Crystal & Case & Functional & Remark & Desorption energy of the gaseous product [eV] \\
\hline
α-cristobalite SiO2(101) with 4.9 single silanols per nm² & etch step (*NH)2(*O)SiF + HF(g) + HF(g) → (*NH)2SiF2 + *OH + HF(g) (HF breaking the Si-O back bond, with a second HF as the proton's relay; NH in place of two of the site's O neighbours), 1.63 nm² cell & HSE06-D3(BJ)//r²SCAN+rVV10 & not checked against measurements; a better way to the gas may need less & 0.49 \\
β-Si$_{3}$N$_{4}$(0001) with OH and NH coverages of 6.0 and 6.0 nm⁻² & etch step (*N)2(*NH)Si(OH) + HF(g) + H2O(g) → (*N)(*NH)SiF(OH) + *NH + H2O(g) (HF breaking the Si-N back bond (to *N), with H2O as the proton's relay), 1.50 nm² supercell & HSE06-D3(BJ)//r²SCAN+rVV10 & not checked against measurements; a better way to the gas may need less; the surface is metastable, as it has a lower form & 0.50 \\
Si(111):CH$_{3}$ (one CH$_{3}$ bound to each first-layer Si) & etch step (*Si)3Si(CH3) + HF(g) + H2O(g) → (*Si)2SiF(CH3) + *SiH + H2O(g) (HF breaking the Si-Si back bond, with H2O as the proton's relay), 1.15 nm² supercell & HSE06-D3(BJ)//r²SCAN+rVV10 & not checked against measurements; a better way to the gas may need less & 0.21 \\